{"formula": "amorphous ternary oxide containing indium and gallium in a mole ratio of 1 to 5", "case": "O atom (bonded to 2 In and 1 Ga; 3.44 Å from the defect) at an O vacancy holding two H (charge +2; as one H on metal and a hydroxyl; the missing O was bonded to 3 Ga; nearest metals Ga at 1.8 Å, Ga at 2.1 Å, Ga at 2.1 Å, Ga at 3.1 Å and Ga at 3.6 Å)", "xc": "r²SCAN", "remark": "such values missed their lab check; a learned potential made the glass", "¹⁷O C_Q [MHz]": 5.71, "EFG tensor asymmetry": 0.84}
{"formula": "(101)-oriented alpha-cristobalite SiO₂ with 4.9 Q3 Si-OH surface sites per nm²", "case": "band of the bend of OH bonded to Si (the higher in wavenumber of 2 such; one mode per cell) at the reacting site before the step O-Ru(C5H5)* + H2O + H2O → O-Ru(OH)* + CpH + H2O (earlier: RuCp2 binds at O-H and loses Cp as CpH), computational cell 1.6 nm² in area", "xc": "r²SCAN+rVV10", "remark": "not checked against measurements", "surface-normal component of the infrared intensity per cell [km/mol]": 44}
{"formula": "ZrSiO₄ (amorphous)", "case": "one H2O molecule, at one cell's bottleneck, in a ring of 4 Zr, 2 Si and 6 O atoms, centred 2.03 Å from the nearest atom of the undisturbed glass, closest contact H to O 1.63 Å", "xc": "r²SCAN+rVV10", "remark": "not checked against measurements; a learned potential made the glass; for the intact gas, which may also react with the glass; a lower path may be missing", "gas permeation barrier, taken as the maximum insertion energy along the easiest path through the glass with respect to the free gas [eV]": 0.83, "diffusion barrier (highest point on the lowest-barrier path through the glass, relative to the lowest-energy site) [eV]": 2.23, "ΔE_ZPE for the barrier to permeation [eV]": 0.13}
{"formula": "(001) surface of anatase TiO₂, initially clean, following adsorption of 5.5 HBr nm⁻²", "case": "periodic surface cell, 1.28 nm² in area", "xc": "rev-vdW-DF2//r²SCAN+rVV10", "remark": "a rebuilt layer, which a real surface needn't reach; the starting surface has a lower form", "shift of the vacuum level from the unmodified surface, relative to the potential deep in the slab [eV]": 1.17}
{"formula": "•N≡Si2Ga dangling bond with the N replaced by O, near the interface of Si₃N₄ on polar-face Al₀.₂₅Ga₀.₇₅N", "case": "1.4 Å into amorphous Si₃N₄ from interface 1 (metal-polar Al₀.₂₅Ga₀.₇₅N(0001)/Si₃N₄)", "xc": "HSE06", "remark": "one site in one model; a metastable level; its depth differs with its charge; this method missed its lab check", "(-1/-2) charge transition level above the VBM of Al₀.₂₅Ga₀.₇₅N [eV]": 3.51}
{"formula": "a shorted capacitor of wurtzite Al0.67Sc0.33N (0001) between Ti-ended TiN(111) electrodes", "case": "8 cation planes thick, ordered alloy with zigzag chains of the rarer cation, rock-salt TiN strained to fit the film, abrupt single-domain model, with W in place of the metal of the electrode's first plane at its top interface, polarized away from the top interface", "xc": "RPBE on r²SCAN+rVV10 geometries", "remark": "not checked against measurements; the electrode is strained by up to 5.6%; an electrode reconstructed", "electric field in the film perpendicular to the interfaces (positive in the polarisation direction) [MV/cm]": 5.3}
{"formula": "HfZrO4", "sg": "Pc", "case": "F on O's site next to Sr on Hf's site, an ordered alloy, in its lowest form at each charge", "xc": "HSE06", "remark": "not checked against measurements", "relaxation volume (charge state -3, electron reservoir at the VBM) [Å3]": 16.4, "relaxation volume in charge state -3 with the Fermi level at the conduction band minimum [Å3]": 11.1}
{"formula": "monoclinic hafnium(IV) oxide", "case": "silicon-on-hafnium substitution neighboring a sulfur-on-oxygen substitution, charge +1, spin 1/2, on the O site with 4 Hf at a mean 2.20 Å, about C1 symmetry, nucleus: O with 1 Si at 1.76 Å and 2 Hf at 2.12 to 2.19 Å, 2.62 Å from the atom with the most spin", "xc": "r²SCAN on HSE06 geometries", "remark": "this charge is never the stable one; in a test radical the isotropic part was over 25% off the all-electron value", "¹⁷O hyperfine coupling (Axx + Ayy + Azz)/3 [MHz]": -4.96, "A_dip(¹⁷O) (A∥ = A_iso + 2A_dip) [MHz]": -3.07}